Simulation summary

Ba2Sn2HfZr3O12 (space group Cm)
functional: GGA-PBEsol
avg. distance from Zr to its 6 NNs: 2.102 angstrom
avg. distance from Hf to its 6 NNs: 2.084 angstrom

ordered Hf0.25Zr0.25Ti0.5O2 (space group P2, monoclinic)
functional: GGA-PBEsol
avg. distance from Zr to its 6 NNs: 2.076 angstrom
avg. distance from Hf to its 6 NNs: 2.058 angstrom

O9Pb3TiZr2 (space group Cm, monoclinic)
functional: GGA-PBE
avg. distance from Zr to its 6 NNs: 2.123 angstrom

Hf4N6TiZr (space group C2/m, monoclinic)
functional: GGA-PBEsol
avg. distance from Zr to its 6 NNs: 2.273 angstrom
avg. distance from Ti to its 6 NNs: 2.210 angstrom

Ge2O8SnZr (space group C222, orthorhombic)
functional: GGA-PBEsol
avg. distance from Zr to its 6 NNs: 2.062 angstrom

Hf2O8SnZr (space group Immm, orthorhombic)
functional: GGA-PBEsol
avg. distance from Zr to its 6 NNs: 2.097 angstrom

Zr3TiO8 (space group C222)
functional: GGA-PBE
avg. distance from Zr to its 6 NNs: 2.102 angstrom

ordered Hf0.5Zr0.5MoS4 (space group Pm, monoclinic)
functional: r2SCAN+D3(BJ)
avg. distance from Zr to its 6 NNs: 2.525 angstrom
avg. distance from Hf to its 6 NNs: 2.506 angstrom

GeO8SiSnZr (space group Imm2, orthorhombic)
functional: GGA-PBEsol
avg. distance from Zr to its 6 NNs: 2.063 angstrom

ordered Hf0.25Zr0.75O2 (space group C2/m, monoclinic)
functional: GGA-PBEsol
avg. distance from Zr to its 6 NNs: 2.093 angstrom

Hf3ZrCN3 (space group Amm2)
functional: GGA-PBE
avg. distance from Zr to its 6 NNs: 2.317 angstrom

ordered Al2Zr0.5Ti0.5O5 (space group Amm2, orthorhombic)
functional: r²SCAN
avg. distance from Zr to its 6 NNs: 2.093 angstrom